{"formula": "bare WC(0001), ending in W", "case": "ordered monolayer of the amine C12H27N (R-NH2 → RNH2*, R = dodecyl), 2-molecule cell, 3.9 molecules/nm²", "xc": "rev-vdW-DF2", "remark": "this kind of calculation missed its lab check", "SAM thickness (uncoated surface's top atom to molecules' top atom, H atoms excluded) [Å]": 12.6}
{"formula": "amorphous In-Zn-O with In:Zn = 1:5", "case": "O atom (bonded to 1 In and 3 Zn at 1.94 to 2.17 Å), quenched structure 5, no defects", "xc": "r2SCAN meta-GGA", "remark": "such values missed their lab check; a learned potential made the glass", "¹⁷O quadrupole coupling C_Q (eQV_zz/h) [MHz]": 1.94, "η_Q": 0.58}
{"formula": "a single Ir adatom on Au(111) under 3% of biaxial compression", "xc": "transition-state theory on PBEsol with r2SCAN+rVV10's prefactor", "remark": "not checked against measurements; functionals disagree on its spin", "site-to-site jump frequency per path along the easiest direction at 25 °C [s⁻¹]": 2.4e+10, "site-to-site jump frequency per path along the easiest direction at 100 °C [s⁻¹]": 6.4e+10}
{"formula": "the reaction (CH3)3CNH2* → (CH3)3CNH* + H* on Mo(110) precovered with 1.1 PhMe per nm²", "case": "1.75 nm² cell", "xc": "r2SCAN+rVV10//rev-vdW-DF2", "remark": "the same calculation in rev-vdW-DF2 missed its lab check on clean surfaces' barriers; any barrier to entering the layer is left out", "transition-state energy referenced to the vapor-phase reactant [eV]": -0.68}
{"formula": "monoclinic ZrO2", "sg": "P21/c", "case": "La on Zr's site next to La on Zr's site, charge -1, spin 1/2, about C1 symmetry, nucleus: O with 3 Zr at 2.05 to 2.18 Å, 2.84 Å from the atom with the most spin", "xc": "PBEsol on HSE06 geometries", "remark": "this charge is never the stable one", "isotropic ¹⁷O HFCC [MHz]": -5.07, "¹⁷O anisotropic hfi parameter (A∥ − a)/2 [MHz]": -7.15, "C_Q(¹⁷O) [MHz]": 1.01, "spin density integrated over the atom's Voronoi cell [electrons]": 0.046}
{"formula": "silicon-I", "case": "gold–iron complex (Au_{Si}–Fe_{i}), global-minimum configuration found for each charge state", "xc": "HSE06 hybrid DFT", "remark": "the spin is unsure", "hydrostatic strain-induced shift in formation energy for charge state q = -1 at ΔV/V = -1.5%, with E_F at the valence band maximum [meV]": 86, "hydrostatic strain-induced shift in formation energy for charge state q = -1 at ΔV/V = +1.5%, with E_F at the valence band maximum [meV]": -86, "change in defect formation energy at -2% biaxial strain in the (001) plane, most favorable orientation, charge state -1, Fermi level at the VBM [meV]": -7, "change in defect formation energy at +2% biaxial strain in the (001) plane, most favorable orientation, charge state -1, Fermi level at the VBM [meV]": -398, "formation enthalpy change of the defect in charge state -1 with uniaxial loading along [110] to -1% strain, preferred orientation, Fermi energy at the valence-band edge [meV]": -78, "formation enthalpy change of the defect in charge state -1 with uniaxial loading along [110] to +1% strain, preferred orientation, Fermi energy at the valence-band edge [meV]": -90}
{"formula": "near-interface Ga_Al in an a-Al2O3/a-InGa3Zn2O8 stack", "case": "a-Al2O3 side, 0.3 Å from interface 2, site with 4 O nearest neighbors", "xc": "r2SCAN meta-GGA", "remark": "one site in one model; shallow levels aren't counted", "lowest-formation-energy charge state with the Fermi level at the valence band edge of amorphous InGa3Zn2O8 [e]": 2, "stable charge state with the Fermi level at the conduction band minimum of a-InGa3Zn2O8 [e]": 0.00}
{"formula": "near-interfacial oxygen vacancy in the SiO2/GaN(1-100) system", "case": "0.7 Å into the amorphous SiO2 from interface 1, total charge 0, reaction: the O vacancy + H2 → 2 H on its cations", "xc": "RPBE", "remark": "one path at one site in one model; an end point may not be fully relaxed; not checked against measurements", "relative energy of the initial state (zero: separated neutral site and H2 gas molecule) [eV]": 0.62}